Simulation summary

Calculations on a surface O atom (bonded to Zn, and to Si of the adsorbate; accepting an H bond from O; 0.6 Å above the adsorbate-free surface's top heavy atom) beside reacted SiH4 (split into SiH3 (on O) and H (on Zn)) on hydroxylated wurtzite ZnO(0001) surface with 5.6 OH per nm² in bridge sites (coverage 0.92 per nm²) with r2SCAN ΔSCF on r2SCAN+rVV10 geometries (remark: its lab check passed, but had no case like this; the slab has an unscreened polarization field; other products may be lower) yield a final-state component of the O 1s CLS (referenced to the substrate line) of 0.97 eV.